First-principles data

Si vacancy near the interface of HfO2/SiO2 on Si0.75Ge0.25(001) strained to Si, 7.3 Å into the Si0.75Ge0.25 from interface 1, the upper (001) face of Si0.75Ge0.25 against SiO2, at a site bonded to 2 Ge + 2 Si, Fermi level at the VBM of Si0.75Ge0.25, against Si / HISS (remark: one site in one model; not converged with the cell's size; not checked against measurements) / formation energy (charge 0) 3.93 eV / formation energy (charge -1) 4.64 eV / formation energy (charge -2) 5.70 eV
Al(CH3)3Br* dissociation to Al(CH3)3* + Br* at the (110) surface of molybdenum / r²SCAN+rVV10//rev-vdW-DF2 (remark: this method puts whole depositions too far uphill; an adsorbate has partly split; a pose with a barely broken bond is lower) / reaction energy (each species adsorbed separately) -1.40 eV
single Cr adatom on a free-standing h-BN monolayer containing a divacancy, transition-state structure for through-plane migration across the sheet / r²SCAN+rVV10 / distance from the sheet's mid-plane 0.00 Å / Bader charge of Cr 1.18 e / Hirshfeld moment of Cr 3.37 μB / net spin moment 4 μB / shortest Cr-N distance 1.84 Å / shortest Cr-B distance 2.07 Å
Sc in place of Al paired with a vacancy of N at the 180° domain wall on (11-20) in wurtzite AlN, the armchair inversion boundary, charge +1, defect at (0.333, 0.667, 0) and (0.333, 0.667, -0.5) of the non-polar parent's cell, one defect per 107 Å² of wall, wall moving held flat / HSE06 on r²SCAN+rVV10 geometries (remark: not checked against measurements) / barrier for the same area of wall without the defect 2.017 eV
InAs:Si (F-43m, N_Si = 5.6×10²⁰ cm⁻³, 3.12% of In sites), without spin-orbit coupling, r2SCAN+rVV10 cell size and shape kept as before doping, periodically spaced neutral dopants / r²SCAN (remark: not checked against measurements) / dopant scattering potential for electrons (rms matrix element times cell volume, between states 0.90 Å⁻¹ apart and 1.27 eV from the band edge) 190 eV Å³
an O vacancy with added H near the interface of amorphous HfO2 on amorphous In2O3, 1.3 Å into the amorphous In2O3 from interface 1 / HSE06 (remark: one site in one model; a nearby site is lower; a lower state of another sort isn't counted; a lower structure may be missing; the passivant doesn't stay bonded at the defect; its depth differs with its charge; not checked against measurements) / binding energy (positive if bound) relative to interstitial H 4.9 Å into the amorphous In2O3 (Fermi level at the VBM of amorphous In2O3) -0.52 eV / binding energy (positive if bound) relative to interstitial H 4.9 Å into the amorphous In2O3 (Fermi level at mid-gap of amorphous In2O3) -0.52 eV / binding energy (positive if bound) relative to interstitial H 4.9 Å into the amorphous In2O3 (Fermi level at the CBM of amorphous In2O3) -0.52 eV
carbon replacing one host atom in the outermost plane of the tungsten (110) surface, C displaced from the lattice site after relaxation / RPBE on rescaled rev-vdW-DF2 geometries (remark: the same calculation in rev-vdW-DF2 missed its lab check on pure metals) / substitution energy (C taken from gaseous CH4 minus 2 H2, W returned to solid W) 2.81 eV / segregation energy (from the like site 4.4 Å deep, negative if this site is favored) -1.68 eV
(101) surface of α-cristobalite SiO2 with a single-silanol density of 4.9 nm⁻², etch step (*O)3Si(CF3) + HF(g) + H2O(g) → (*O)2SiF(CF3) + *OH + H2O(g) (HF breaking the Si-O back bond, with H2O as the proton's relay), 1.63 nm² surface cell / r²SCAN+rVV10 / length of the new Si-F bond in the product 1.59 Å / length of the new O-H bond in the product 0.96 Å
w-aluminum nitride, Al vacancy paired with N-site O (VAl–ON), global-minimum configuration found for each charge state / HSE06 (remark: the spin is unsure; not checked against measurements) / relaxation volume (charge 0) 2.3 Å³ / slope of the formation energy with tensile biaxial strain in the (001) plane (charge 0) -65 meV/% / slope of the formation energy with tensile strain under uniaxial stress along [100] (charge 0, minimum over orientations) -37 meV/% / slope of the formation energy with tensile strain under uniaxial stress along [100] (charge 0, maximum over orientations) 5 meV/%
amorphous multicomponent oxide with In, Ga and Zn cations in a mole ratio of 2:3:1, O atom (bonded to 2 Ga and 1 Zn; 2.83 Å from the defect) at interstitial H (charge -1; as H on metal; nearest metals Ga at 1.6 Å, Zn at 1.7 Å, Ga at 2.5 Å, Ga at 3.0 Å and In at 3.0 Å) / r²SCAN (remark: such values missed their lab check; a learned potential made the glass; usually not the lowest form at this charge; includes a lasting rearrangement of the glass) / quadrupole coupling C_Q of ¹⁷O 6.24 MHz / field-gradient asymmetry η 0.30
gas-phase reaction CH3CH(CH3)CHC(CH3)CH3 → CH3C(CH3)CC(CH3)CH3 + H2 / RPBE//PBE0-D3(BJ) (remark: not checked against measurements) / reaction enthalpy at 298 K 120.9 kJ/mol
hydrogenated amorphous silicon carbide (SiC:H) with 42% H (modelled as Si40C44H60), one CO2 molecule, at one cell's lowest site, centred 2.87 Å from the nearest atom of the undisturbed glass, closest contact O to H 2.44 Å, at rest / r²SCAN+rVV10 (remark: the glass is a bond-switching model; for the intact gas, which may also react with the glass) / harmonic wavenumber of the guest with the glass held still (highest mode) 2400 cm-1 / harmonic wavenumber of the guest with the glass held still (2nd highest mode) 1350 cm-1 / harmonic wavenumber of the guest with the glass held still (3rd highest mode) 640 cm-1 / harmonic wavenumber of the guest with the glass held still (4th highest mode) 630 cm-1 / harmonic wavenumber of the guest with the glass held still (5th highest mode) 90 cm-1 / harmonic wavenumber of the guest with the glass held still (6th highest mode) 90 cm-1